DFT results

substitutional W on the Rh site 0.5 Å below the Si-terminated (011) surface of MnP-type RhSi, b < a < c setting
functional: RPBE on rescaled rev-vdW-DF2 geometries
remark: the same calculation in rev-vdW-DF2 missed its lab check on pure metals
substitution energy (W taken from solid W, Rh returned to solid Rh): 2.87 eV
segregation energy (from the like site 3.3 Å deep, negative if this site is favored): 0.48 eV